Relaxed structures from a DFT study of interstitial O near the interface of GeO2 on Ge(001)

They can include metastable forms and reference structures, such as a clean host or a free molecule. Learned potentials proposed many of the starting structures, and made any amorphous part.

A periodic cell (Ge124H6O64, charge -2), relaxed in r2SCAN:
194
Lattice="11.3532 0 0 0 11.3532 0 0.4811 -0.3806 28.5721" pbc="T T T"
O 5.064 4.837 0.124
H 4.408 9.289 0.078
O 5.8 0.56 0.586
O 3.207 2.865 0.779
O 8.636 8.245 0.766
H 11.156 5.425 0.98
Ge 7.222 1.377 1.313
Ge 2.057 7.447 1.267
Ge 9.809 9.488 1.321
Ge 2.029 1.693 1.448
Ge 4.312 4.05 1.523
Ge 10.211 4.362 1.534
Ge 3.897 9.174 1.501
Ge 7.514 7.146 1.672
Ge 8.638 11.207 2.645
Ge 2.968 5.653 2.749
Ge 0.237 8.408 2.657
Ge 3.1 11.206 2.688
Ge 0.221 2.764 2.756
Ge 5.942 2.802 2.841
Ge 5.784 8.376 2.856
Ge 8.788 5.61 3.029
Ge 10.112 1.276 4.084
Ge 1.569 9.908 4.13
Ge 4.519 1.269 4.171
Ge 1.588 4.213 4.207
Ge 7.228 9.877 4.181
Ge 7.299 4.186 4.316
Ge 4.444 6.924 4.268
Ge 10.263 7.063 4.277
Ge 3.054 2.734 5.539
Ge 8.746 2.699 5.595
Ge 2.997 8.437 5.56
Ge 8.709 8.466 5.57
Ge 0.156 11.268 5.581
Ge 0.239 5.597 5.697
Ge 5.85 5.559 5.71
Ge 5.888 11.267 5.667
Ge 1.604 1.344 6.981
Ge 10.135 4.146 7.037
Ge 7.304 7.035 7.023
Ge 4.432 9.827 7.02
Ge 10.111 9.858 7.033
Ge 7.327 1.324 7.062
Ge 4.435 4.115 7.065
Ge 1.656 7.027 7.072
Ge 3.002 -0.094 8.402
Ge 0.207 2.737 8.447
Ge 8.695 5.578 8.417
Ge 0.176 8.417 8.43
Ge 5.861 8.417 8.447
Ge 8.715 -0.103 8.479
Ge 5.873 2.716 8.458
Ge 3.04 5.569 8.468
Ge 7.281 4.172 9.849
Ge 10.112 6.987 9.849
Ge 1.604 9.834 9.837
Ge 4.424 1.302 9.851
Ge 10.153 1.311 9.882
Ge 1.611 4.159 9.891
Ge 4.466 6.982 9.886
Ge 7.276 9.836 9.888
Ge 8.715 2.761 11.238
Ge 0.21 -0.134 11.283
Ge 5.813 -0.117 11.276
Ge 3.032 2.715 11.297
Ge 5.856 5.536 11.299
Ge 11.524 5.585 11.275
Ge 3.025 8.427 11.259
Ge 8.679 8.379 11.287
Ge 7.229 1.379 12.611
Ge 1.651 1.254 12.717
Ge 10.123 4.147 12.694
Ge 1.598 7.019 12.675
Ge 7.253 6.962 12.721
Ge 4.417 9.822 12.738
Ge 10.146 9.788 12.689
Ge 4.434 4.14 12.753
Ge 8.644 -0.083 13.919
Ge 11.575 2.694 14.047
Ge 8.676 5.539 14.11
Ge 2.969 5.587 14.103
Ge 5.763 8.334 14.128
Ge 3.04 -0.139 14.222
Ge 5.859 2.708 14.172
Ge 11.581 8.395 14.169
Ge 10.051 1.297 15.346
Ge 7.255 9.852 15.313
Ge 1.613 4.105 15.498
Ge 10.174 6.871 15.506
Ge 7.253 4.177 15.594
Ge 4.254 7.017 15.65
Ge 4.514 1.236 15.655
Ge 1.651 9.786 15.707
Ge 8.919 8.643 16.561
Ge 11.219 11.082 16.747
Ge 8.928 2.877 16.801
Ge 3.313 3.001 16.904
Ge 11.33 5.229 16.896
Ge 5.611 5.453 16.919
Ge 5.969 11.08 16.93
O 10.204 9.693 17.211
Ge 2.868 8.314 17.315
O 10.101 4.05 17.386
O 4.492 4.194 17.507
H 6.868 0.551 17.849
O 8.152 8.387 18.146
H 0.556 5.676 18.218
O 11.234 0.517 18.345
O 8.475 2.096 18.344
O 6.256 6.313 18.334
O 2.517 2.472 18.401
Ge 4.621 9.659 18.393
O 2.025 7.395 18.678
O 3.892 11.047 19.245
O 10.581 7.487 19.49
O 6.734 3.831 19.576
Ge 9.11 8.447 19.613
O 5.416 8.713 19.684
O 1.036 9.743 19.682
Ge 8.248 2.961 19.835
Ge 6.347 7.238 19.82
Ge 0.875 8.016 19.849
Ge 11.076 10.896 19.782
Ge 2.617 2.974 20.065
O 9.618 3.967 20.207
O 9.565 10.059 20.162
O 3.855 4.188 20.3
O 1.129 3.766 20.497
O 7.901 7.627 20.581
Ge 5.523 4.398 20.73
Ge 3.94 0.206 20.897
O 11.475 0.708 20.996
O 5.721 6.106 21.042
O 2.874 1.57 21.07
O 8.036 1.853 21.17
O 5.582 0.644 21.324
Ge 10.955 3.874 21.325
O 1.204 7.639 21.53
O 3.451 10.232 21.91
Ge 6.552 1.866 22.099
O 10.87 5.416 22.095
O 5.863 3.475 22.184
O 10.676 2.733 22.612
O 5.648 8.419 22.574
Ge 11.2 1.069 22.667
Ge 0.392 6.73 22.79
Ge 4.377 9.489 23.183
O 10.006 -0.026 23.259
O 3.36 2.832 23.575
O 10.411 7.559 23.614
O 1.249 0.954 23.714
O 6.954 1.49 23.739
O 7.675 6.402 23.686
Ge 6.085 7.157 23.74
O 4.642 6.121 23.919
O 1.673 6.227 23.877
H 3.891 3.533 23.971
O 3.187 8.604 24.103
O 4.981 10.808 24.166
Ge 3.16 6.908 24.533
Ge 2.076 2.226 24.586
Ge 9.205 6.71 24.592
O 7.883 10.33 24.632
Ge 6.521 0.078 24.659
Ge 9.477 -0.288 24.912
O 0.97 3.542 24.869
O 10.003 5.222 25.063
O 5.995 8.196 25.166
O 10.441 9.786 25.575
H 9.438 0.97 25.752
O 2.818 1.543 26.013
Ge 11.205 4.305 25.956
O 8.71 7.619 26.014
O 6.388 0.68 26.295
O 3.086 6.648 26.255
O 1.677 10.259 26.434
Ge 7.069 8.008 26.518
O 10.363 2.996 26.773
O 0.491 7.749 26.803
Ge 11.539 9.458 26.867
Ge 2.653 0.184 27.087
O 0.804 5.123 27.177
O 6.389 6.619 27.311
Ge 1.726 6.626 27.405
O 6.915 9.471 27.462
O 4.183 10.769 27.464
O 8.161 4.397 27.649
Ge 5.923 10.936 27.568
Ge 9.369 3.237 28.217
O 10.871 9.919 28.418
O 1.799 0.696 28.518
O 8.58 1.674 28.492
Ge 6.993 5.44 28.469

A periodic cell (Ge124H6O64, charge -2), relaxed in r2SCAN:
194
Lattice="11.3532 0 0 0 11.3532 0 0.4811 -0.3806 28.5721" pbc="T T T"
H 4.313 9.267 0.032
O 5.04 4.776 0.089
O 5.752 0.607 0.588
O 3.163 2.828 0.777
O 8.58 8.227 0.762
H 11.132 5.427 0.996
Ge 7.193 1.379 1.318
Ge 2.012 7.44 1.301
Ge 9.75 9.48 1.3
Ge 1.972 1.658 1.414
Ge 4.278 4.016 1.497
Ge 10.181 4.361 1.537
Ge 3.855 9.163 1.469
Ge 7.468 7.115 1.665
Ge 8.596 11.192 2.634
Ge 0.189 2.748 2.741
Ge 2.946 5.627 2.727
Ge 0.184 8.411 2.655
Ge 3.053 11.183 2.674
Ge 5.908 2.795 2.836
Ge 5.738 8.358 2.833
Ge 8.753 5.602 3.031
Ge 4.488 1.249 4.147
Ge 10.077 1.26 4.065
Ge 1.528 9.894 4.125
Ge 1.562 4.194 4.181
Ge 4.409 6.9 4.245
Ge 7.19 9.857 4.158
Ge 7.266 4.173 4.308
Ge 10.228 7.051 4.268
Ge 3.03 2.721 5.522
Ge 2.973 8.421 5.525
Ge 8.723 2.687 5.573
Ge 8.685 8.46 5.56
Ge 0.119 11.259 5.571
Ge 5.862 11.254 5.645
Ge 5.821 5.549 5.697
Ge 0.223 5.586 5.676
Ge 1.579 1.328 6.952
Ge 7.307 1.309 7.033
Ge 4.411 4.098 7.049
Ge 10.121 4.129 7.005
Ge 1.642 7.02 7.041
Ge 7.286 7.021 6.997
Ge 4.412 9.8 6.98
Ge 10.083 9.847 7.028
Ge 0.198 2.732 8.421
Ge 5.866 2.704 8.436
Ge 3.027 5.57 8.45
Ge 8.693 5.571 8.383
Ge 0.172 8.408 8.414
Ge 5.858 8.415 8.421
Ge 2.991 11.235 8.356
Ge 8.693 -0.101 8.471
Ge 4.414 1.264 9.791
Ge 7.287 4.167 9.814
Ge 10.111 6.972 9.814
Ge 1.605 9.831 9.816
Ge 10.148 1.312 9.863
Ge 1.602 4.151 9.857
Ge 4.474 6.979 9.858
Ge 7.258 9.829 9.873
Ge 3.034 2.684 11.215
Ge 8.722 2.774 11.227
Ge 11.515 5.566 11.245
Ge 3.046 8.432 11.235
Ge 8.704 8.386 11.24
Ge 0.221 -0.12 11.265
Ge 5.781 -0.129 11.258
Ge 5.886 5.544 11.268
Ge 7.227 1.365 12.556
Ge 4.462 4.076 12.642
Ge 1.622 6.986 12.602
Ge 1.671 1.269 12.69
Ge 10.132 4.152 12.712
Ge 7.286 6.984 12.675
Ge 10.164 9.788 12.655
Ge 4.404 9.829 12.762
Ge 8.641 -0.073 13.871
Ge 3.042 5.529 13.953
Ge 5.894 2.715 14.126
Ge 11.588 2.671 14.055
Ge 8.697 5.595 14.112
Ge 5.794 8.313 14.098
Ge 0.306 8.415 14.095
Ge 2.952 -0.161 14.261
Ge 7.318 9.813 15.288
Ge 10.066 1.245 15.35
Ge 1.664 4.136 15.418
Ge 4.175 7.04 15.494
Ge 10.213 6.976 15.468
Ge 4.52 1.258 15.595
Ge 7.271 4.209 15.567
Ge 1.649 9.665 15.811
Ge 9.21 8.931 16.534
Ge 10.95 10.749 16.646
Ge 6.103 -0.156 16.843
Ge 8.986 2.921 16.77
Ge 11.396 5.306 16.808
Ge 5.598 5.553 16.804
Ge 3.368 3.064 16.86
O 10.193 4.088 17.303
Ge 2.507 7.75 17.419
O 4.511 4.286 17.485
H 7.068 0.753 17.596
O 4.077 8.602 17.727
H 0.621 5.754 18.137
O 6.383 6.435 18.161
O 8.505 8.678 18.158
O 10.803 0.124 18.292
O 2.559 2.474 18.338
O 8.539 2.209 18.353
Ge 5.021 9.817 18.499
O 2.256 7.306 19.249
O 3.991 11.035 19.282
O 6.72 3.897 19.546
O 10.763 7.459 19.57
Ge 6.42 7.23 19.718
Ge 9.245 8.33 19.698
Ge 8.252 3.065 19.831
O 5.861 8.889 19.762
O 1.078 9.774 19.799
Ge 11.016 10.796 19.87
Ge 2.589 2.958 20.007
Ge 0.989 8.052 20.129
O 9.582 4.11 20.254
O 3.824 4.151 20.312
O 1.079 3.735 20.385
O 8.036 7.328 20.445
O 9.643 9.864 20.474
Ge 5.489 4.444 20.682
Ge 3.94 0.238 20.914
O 11.347 0.795 20.908
O 5.615 6.171 20.893
O 2.791 1.541 21.018
O 8.022 1.949 21.166
Ge 10.971 3.953 21.298
O 5.551 0.747 21.382
O 1.112 7.917 21.875
O 3.479 10.252 21.934
Ge 6.548 1.971 22.111
O 11.022 5.484 22.09
O 5.871 3.588 22.176
Ge 11.171 1.13 22.603
O 10.706 2.811 22.595
O 5.65 8.404 22.648
Ge 11.724 6.789 22.963
O 9.985 0.046 23.239
Ge 4.392 9.515 23.212
O 1.223 0.967 23.648
O 3.355 2.822 23.555
O 10.328 7.533 23.745
O 6.951 1.57 23.752
O 7.62 6.373 23.83
H 3.835 3.574 23.923
Ge 6.056 7.179 23.854
O 4.607 6.155 24.042
O 1.629 6.281 24.085
O 3.204 8.661 24.171
O 5.003 10.84 24.183
Ge 2.059 2.211 24.546
Ge 3.144 6.982 24.645
O 7.894 10.386 24.644
Ge 6.537 0.14 24.652
Ge 9.153 6.679 24.722
Ge 9.5 -0.253 24.895
O 0.982 3.536 24.897
O 9.991 5.199 25.156
O 5.993 8.254 25.251
O 10.461 9.8 25.54
H 9.494 0.984 25.768
O 2.787 1.48 25.959
Ge 11.236 4.295 26.001
O 8.691 7.614 26.139
O 6.396 0.711 26.304
O 3.091 6.786 26.384
O 1.686 10.163 26.482
Ge 7.048 8.029 26.61
O 10.399 2.985 26.823
O 11.761 7.727 26.918
Ge 11.494 9.448 26.878
Ge 2.632 0.146 27.058
O 0.863 5.109 27.21
O 6.339 6.626 27.36
Ge 1.701 6.65 27.472
O 6.901 9.497 27.547
O 4.176 10.778 27.462
O 8.143 4.385 27.632
Ge 5.912 10.969 27.565
Ge 9.35 3.233 28.222
O 10.781 9.94 28.401
O 1.759 0.68 28.475
O 8.569 1.671 28.506
Ge 6.958 5.402 28.463

A periodic cell (Ge124H6O64, charge -1, net moment 1 μB), relaxed in r2SCAN:
194
Lattice="11.3532 0 0 0 11.3532 0 0.4811 -0.3806 28.5721" pbc="T T T"
O 5.022 4.841 0.099
H 4.35 9.273 0.057
O 5.78 0.584 0.614
O 3.18 2.841 0.776
O 8.592 8.23 0.764
H 11.139 5.433 1.004
Ge 7.218 1.38 1.327
Ge 2.029 7.44 1.287
Ge 9.768 9.476 1.303
Ge 1.994 1.673 1.433
Ge 4.288 4.036 1.497
Ge 10.188 4.362 1.537
Ge 3.866 9.165 1.487
Ge 7.475 7.123 1.667
Ge 8.607 11.186 2.645
Ge 0.188 2.746 2.745
Ge 2.942 5.628 2.736
Ge 0.194 8.398 2.653
Ge 3.057 11.186 2.689
Ge 5.914 2.799 2.832
Ge 5.742 8.352 2.85
Ge 8.751 5.596 3.03
Ge 10.077 1.259 4.078
Ge 1.526 9.886 4.132
Ge 4.491 1.255 4.155
Ge 1.555 4.191 4.191
Ge 7.191 9.856 4.169
Ge 7.261 4.172 4.316
Ge 4.401 6.9 4.261
Ge 10.224 7.047 4.271
Ge 3.015 2.709 5.527
Ge 8.705 2.676 5.587
Ge 2.952 8.408 5.553
Ge 8.669 8.446 5.565
Ge 0.106 11.242 5.578
Ge 5.803 5.535 5.708
Ge 0.205 5.575 5.683
Ge 5.852 11.248 5.654
Ge 1.56 1.315 6.96
Ge 10.1 4.123 7.018
Ge 7.261 7.012 7.007
Ge 4.392 9.801 6.993
Ge 10.06 9.834 7.038
Ge 7.287 1.3 7.055
Ge 4.389 4.084 7.062
Ge 1.612 6.999 7.068
Ge 0.165 2.709 8.43
Ge 8.654 5.551 8.395
Ge 5.818 8.397 8.428
Ge 11.48 8.384 8.432
Ge 2.958 11.222 8.373
Ge 5.831 2.684 8.455
Ge 2.993 5.537 8.471
Ge 8.665 11.23 8.488
Ge 4.373 1.251 9.821
Ge 7.251 4.148 9.831
Ge 10.052 6.952 9.843
Ge 1.568 9.804 9.819
Ge 10.114 1.296 9.879
Ge 1.564 4.112 9.884
Ge 4.432 6.96 9.869
Ge 7.213 9.809 9.884
Ge 8.675 2.747 11.244
Ge 2.991 8.4 11.245
Ge 2.985 2.648 11.268
Ge 5.832 5.519 11.278
Ge 11.457 5.526 11.257
Ge 8.619 8.352 11.269
Ge 5.739 11.201 11.278
Ge 11.534 11.195 11.267
Ge 7.17 1.352 12.577
Ge 1.552 6.962 12.608
Ge 10.087 9.775 12.637
Ge 1.617 1.206 12.731
Ge 4.41 4.073 12.671
Ge 10.079 4.12 12.736
Ge 7.201 6.946 12.725
Ge 4.349 9.792 12.77
Ge 8.581 -0.1 13.875
Ge 2.92 5.477 13.98
Ge 11.528 2.621 14.073
Ge 5.822 2.691 14.147
Ge 8.639 5.559 14.142
Ge 11.522 8.35 14.067
Ge 5.708 8.302 14.151
Ge 2.959 -0.188 14.3
Ge 7.263 9.793 15.304
Ge 9.997 1.217 15.369
Ge 1.606 4.054 15.461
Ge 4.192 6.854 15.52
Ge 10.145 6.928 15.521
Ge 7.239 4.145 15.587
Ge 4.503 1.231 15.661
Ge 1.441 9.717 15.7
Ge 9.122 8.888 16.564
Ge 10.808 10.729 16.706
Ge 8.948 2.885 16.809
Ge 11.356 5.253 16.832
Ge 6.209 -0.066 16.861
Ge 3.317 3.004 16.922
Ge 5.599 5.433 16.89
Ge 2.716 8.109 17.099
O 10.134 4.073 17.336
O 4.133 9.111 17.407
H 7.231 0.883 17.462
O 4.479 4.208 17.556
H 0.625 5.687 18.142
O 6.299 6.471 18.167
O 8.414 8.749 18.202
O 10.741 0.107 18.341
O 8.513 2.2 18.4
O 2.505 2.461 18.407
Ge 5.12 9.987 18.544
O 2.197 7.43 18.714
O 4.021 -0.238 19.343
O 10.746 7.473 19.368
O 6.736 3.947 19.585
Ge 6.395 7.232 19.743
Ge 9.237 8.331 19.685
O 1.109 9.76 19.71
O 5.696 8.834 19.756
Ge 8.252 3.083 19.87
Ge 1.009 8.021 19.857
Ge 11.046 10.772 19.906
Ge 2.596 2.982 20.067
O 9.615 4.1 20.233
O 3.842 4.173 20.326
O 1.111 3.805 20.445
O 8.024 7.34 20.438
O 9.71 9.8 20.532
Ge 5.499 4.457 20.738
O 11.442 0.746 20.936
O 5.613 6.188 20.931
Ge 3.964 0.289 20.989
O 2.811 1.588 21.097
O 8.038 1.981 21.211
Ge 10.969 3.947 21.322
O 5.585 0.784 21.422
O 1.276 7.649 21.547
O 3.499 10.288 21.975
O 10.929 5.464 22.138
Ge 6.577 1.999 22.175
O 5.892 3.613 22.226
Ge 11.229 1.114 22.628
O 10.709 2.776 22.584
O 5.704 8.464 22.63
Ge 0.46 6.771 22.83
O 10.038 0.024 23.238
Ge 4.439 9.543 23.236
O 3.401 2.845 23.603
O 1.278 0.981 23.67
O 7.731 6.471 23.736
O 10.478 7.597 23.658
O 6.986 1.603 23.808
Ge 6.142 7.226 23.818
O 1.738 6.276 23.923
H 3.909 3.56 24.005
O 4.705 6.181 23.996
O 3.248 8.66 24.161
O 5.04 10.874 24.201
Ge 2.094 2.233 24.583
Ge 9.266 6.761 24.64
Ge 3.216 6.967 24.59
O 7.934 10.408 24.646
Ge 6.575 0.157 24.693
Ge 9.542 -0.239 24.902
O 0.988 3.547 24.879
O 10.049 5.265 25.115
O 6.06 8.28 25.227
O 10.503 9.818 25.543
H 9.542 1.016 25.749
O 2.808 1.511 26.004
Ge 11.244 4.318 25.984
O 8.771 7.67 26.066
O 6.438 0.715 26.344
O 3.114 6.718 26.316
O 1.722 10.183 26.48
Ge 7.128 8.045 26.578
O 10.386 3.014 26.792
O 0.464 7.73 26.86
Ge 11.539 9.45 26.874
Ge 2.666 0.156 27.082
O 0.874 5.11 27.202
O 6.423 6.627 27.301
Ge 1.738 6.641 27.436
O 6.949 9.492 27.543
O 4.21 10.775 27.462
O 8.133 4.364 27.646
Ge 5.946 10.955 27.588
Ge 9.362 3.232 28.219
O 10.822 9.917 28.403
O 1.788 0.667 28.501
O 8.601 1.66 28.514
Ge 6.972 5.42 28.456

A periodic cell (Ge124H6O64), relaxed in r2SCAN:
194
Lattice="11.3532 0 0 0 11.3532 0 0.4811 -0.3806 28.5721" pbc="T T T"
O 5.007 4.832 0.117
H 4.362 9.27 0.061
O 5.798 0.553 0.593
O 3.163 2.826 0.83
O 8.581 8.233 0.794
H 11.151 5.422 1.021
Ge 7.216 1.365 1.313
Ge 2.033 7.433 1.281
Ge 9.765 9.477 1.317
Ge 1.97 1.65 1.45
Ge 4.283 4.028 1.519
Ge 10.185 4.354 1.526
Ge 3.866 9.164 1.484
Ge 7.453 7.113 1.656
Ge 0.201 8.397 2.656
Ge 3.06 11.176 2.703
Ge 8.608 11.191 2.656
Ge 0.182 2.752 2.762
Ge 5.921 2.787 2.831
Ge 2.946 5.635 2.75
Ge 5.738 8.355 2.858
Ge 8.746 5.594 3.02
Ge 10.077 1.264 4.094
Ge 1.531 9.879 4.148
Ge 4.495 1.253 4.157
Ge 1.555 4.199 4.197
Ge 7.19 9.858 4.173
Ge 7.266 4.168 4.316
Ge 4.402 6.908 4.279
Ge 10.22 7.043 4.263
Ge 3.027 2.724 5.532
Ge 8.714 2.691 5.604
Ge 2.967 8.423 5.583
Ge 8.682 8.454 5.567
Ge 0.124 11.257 5.59
Ge 5.821 5.545 5.713
Ge 0.204 5.585 5.688
Ge 5.859 11.255 5.662
Ge 1.58 1.335 6.975
Ge 10.108 4.139 7.036
Ge 7.278 7.025 7.017
Ge 4.407 9.822 7.023
Ge 10.077 9.844 7.034
Ge 7.293 1.309 7.06
Ge 4.402 4.1 7.063
Ge 1.612 7.007 7.075
Ge 2.988 -0.09 8.406
Ge 0.191 2.737 8.446
Ge 8.676 5.58 8.42
Ge 0.149 8.416 8.445
Ge 5.848 8.419 8.449
Ge 8.692 -0.105 8.483
Ge 5.853 2.713 8.462
Ge 3.018 5.564 8.477
Ge 7.265 4.172 9.845
Ge 1.591 9.835 9.833
Ge 4.407 1.303 9.856
Ge 10.134 1.312 9.875
Ge 1.588 4.153 9.897
Ge 4.451 6.985 9.881
Ge 10.081 6.988 9.861
Ge 7.257 9.836 9.892
Ge 8.705 2.769 11.237
Ge 0.205 -0.123 11.278
Ge 5.808 -0.104 11.282
Ge 3.027 2.729 11.305
Ge 5.85 5.55 11.298
Ge 11.509 5.592 11.283
Ge 3.015 8.432 11.256
Ge 8.669 8.396 11.303
Ge 7.226 1.391 12.611
Ge 1.636 1.265 12.714
Ge 10.109 4.156 12.696
Ge 1.59 7.028 12.671
Ge 7.237 6.97 12.726
Ge 4.407 9.831 12.729
Ge 10.144 9.807 12.688
Ge 4.431 4.155 12.751
Ge 8.655 -0.056 13.921
Ge 11.574 2.715 14.054
Ge 2.971 5.607 14.103
Ge 8.679 5.562 14.117
Ge 5.766 8.364 14.14
Ge 3.052 -0.106 14.222
Ge 5.866 2.736 14.171
Ge 11.586 8.421 14.167
Ge 7.27 9.876 15.315
Ge 10.052 1.321 15.353
Ge 1.625 4.118 15.498
Ge 10.182 6.898 15.505
Ge 7.253 4.203 15.595
Ge 4.262 7.032 15.645
Ge 4.528 1.264 15.658
Ge 1.649 9.829 15.692
Ge 8.931 8.668 16.567
Ge 8.93 2.907 16.801
Ge 11.225 11.117 16.761
Ge 3.324 3.022 16.916
Ge 11.35 5.257 16.897
Ge 5.623 5.481 16.93
Ge 6.002 11.121 16.931
O 10.232 9.707 17.188
Ge 2.932 8.41 17.303
O 10.1 4.095 17.351
O 4.502 4.221 17.496
H 6.909 0.608 17.828
O 8.166 8.429 18.148
H 0.568 5.671 18.23
O 8.477 2.133 18.337
O 6.252 6.376 18.321
O 11.244 0.535 18.358
O 2.531 2.493 18.406
Ge 4.678 9.715 18.429
O 2.026 7.445 18.561
O 3.937 -0.256 19.259
O 10.608 7.5 19.429
O 6.774 3.891 19.582
Ge 9.139 8.457 19.61
O 1.073 9.751 19.649
O 5.452 8.748 19.703
Ge 8.273 2.996 19.841
Ge 6.369 7.26 19.836
Ge 0.9 8.024 19.796
Ge 11.114 10.903 19.796
Ge 2.645 2.999 20.075
O 9.674 3.968 20.18
O 9.607 10.058 20.169
O 3.893 4.205 20.279
O 1.165 3.803 20.504
O 7.937 7.625 20.575
Ge 5.551 4.42 20.743
Ge 3.972 0.242 20.922
O 11.534 0.7 21.011
O 5.73 6.133 21.047
O 2.9 1.6 21.083
O 8.061 1.885 21.171
O 5.616 0.67 21.339
Ge 10.986 3.884 21.329
O 1.232 7.6 21.464
O 3.479 10.251 21.909
Ge 6.586 1.891 22.116
O 10.879 5.416 22.113
O 5.888 3.498 22.194
O 10.705 2.735 22.607
O 5.665 8.43 22.578
Ge 11.226 1.071 22.676
Ge 0.411 6.743 22.768
Ge 4.402 9.511 23.187
O 10.026 -0.026 23.254
O 3.396 2.818 23.615
O 10.431 7.575 23.598
O 1.261 0.959 23.739
O 7.692 6.419 23.698
O 6.997 1.506 23.751
Ge 6.1 7.173 23.75
O 4.651 6.145 23.946
O 1.686 6.27 23.876
H 3.909 3.536 24.006
O 3.206 8.637 24.111
O 5.008 10.831 24.166
Ge 3.171 6.944 24.541
Ge 2.09 2.23 24.607
Ge 9.229 6.734 24.591
Ge 6.551 0.091 24.662
O 7.908 10.336 24.652
Ge 9.508 -0.29 24.91
O 1.001 3.563 24.887
O 10.037 5.26 25.099
O 6.01 8.223 25.169
O 10.477 9.779 25.566
H 9.487 0.965 25.757
O 2.799 1.53 26.045
Ge 11.232 4.322 25.971
O 8.726 7.634 26.022
O 6.406 0.68 26.305
O 3.076 6.705 26.274
Ge 7.081 8.013 26.517
O 1.702 10.189 26.488
O 10.376 3.012 26.779
O 11.8 7.734 26.925
Ge 11.525 9.452 26.895
Ge 2.65 0.157 27.094
O 0.842 5.112 27.213
O 6.387 6.607 27.284
Ge 1.73 6.63 27.422
O 6.897 9.45 27.5
O 4.188 10.777 27.499
Ge 5.93 10.934 27.566
O 8.118 4.353 27.654
Ge 9.359 3.225 28.205
Ge 6.95 5.415 28.439
O 10.806 9.93 28.425
O 1.767 0.654 28.522
O 8.606 1.651 28.513
